Within transition-state theory on ωB97M-V//r2SCAN+rVV10, the reaction C4H7O2* + H* → C3H8 + CO2* at a full inhibitor layer of butanoic acid (bound by nPrCOOH + OH* → C4H7O2* + H2O; 4.5 per nm²) on a-Al2O3 (7.2 OH/nm²) (slab cell with a surface area of 1.11 nm²) (remark: r2SCAN+rVV10 missed its lab check on layers' densities and losses; one patch of a glass that a learned potential made; the slab has a lower form; with estimated vibrations) is found to have a log10 of the rate constant of the forward reaction in s⁻¹ (250 °C) of -13.6. Within transition-state theory on optB88-vdW//r2SCAN+rVV10, the reaction C2H5S* → C2H4 + S* + H* at a full inhibitor layer of ethanethiol (bound by EtSH + OH* → C2H5S* + H2O; 3.3 per nm²) on a-HfO2 (6.7 OH/nm²) (slab cell with a surface area of 1.19 nm²) (remark: r2SCAN+rVV10 missed its lab check on layers' densities and losses; one patch of a glass that a learned potential made; the reference surface relaxed to a lower form; with estimated vibrations) is found to have a log10 of the rate constant of the forward reaction in s⁻¹ (250 °C) of -5.1.